| Crystal | Symmetry | Case | Functional | Lowest optical phonon frequency at Γ (imaginary shown as negative) [cm-1] |
|---|---|---|---|---|
| Pb2Ge | Fm-3m | - | DFT (LDA) | 73.38 |
| ε-FeSi | P213 | at 6 GPa | DFT (LDA) | 221.0 |